crystal & case & functional & remark & depth of the projectile (at 25.5 fs) [Å] & depth of the projectile (at 36.9 fs) [Å] & depth of the projectile (at 44.3 fs) [Å] & depth of the projectile (at 51.9 fs) [Å] & depth of the projectile (at 65.8 fs) [Å] \\
\hline
fluorinated monoclinic HfO2(-111) surface with 18.3 F atoms per nm² & one impact of a neutral 75 eV Ar atom, incident along the normal, aimed at a point 0.1 Å from the middle of the widest gap between the top atoms, on a line that passes 1.73 Å from F 1.0 Å above the top and 1.85 Å from F 0.3 Å above the top, slab at 0 K, depths below the host's highest atom, negative above it & r2SCAN molecular dynamics & one trajectory, not a mean & -0.89 & -1.76 & -2.39 & -3.04 & -4.23 \\